cubic ruthenium monosilicide (#221), I bound to the Ru vacancy, I next to 8 Si and 6 Ru / PBEsol on rescaled r2SCAN geometries (remark: not checked against measurements; the small cell strains the interstitial, raising its energy) / interstitial I–vacancy binding energy without zero-point correction (positive = attractive): 5.32 eV / trapping energy of interstitial iodine at the vacancy (positive if trapping is favourable, including r2SCAN zero-point energy): 5.33 eV
cubic rhodium aluminide (#221), I bound to the Al vacancy, I next to 8 Rh and 6 Al / PBEsol on rescaled r2SCAN geometries (remark: not checked against measurements; the small cell strains the interstitial, raising its energy) / interstitial I–vacancy binding energy without zero-point correction (positive = attractive): 7.64 eV / trapping energy of interstitial iodine at the vacancy (positive if trapping is favourable, including r2SCAN zero-point energy): 7.66 eV
cubic OsAl (#221), I bound to the Al vacancy, I next to 8 Os and 6 Al / PBEsol on rescaled r2SCAN geometries (remark: not checked against measurements; the lowest interstitial has a host atom off its site, which may take a high barrier to reach; the small cell strains the interstitial, raising its energy; the lone vacancy reconstructs, with one Os atom moved from its own site to a site of Al) / interstitial I–vacancy binding energy without zero-point correction (positive = attractive): 8.67 eV / trapping energy of interstitial iodine at the vacancy (positive if trapping is favourable, including r2SCAN zero-point energy): 8.67 eV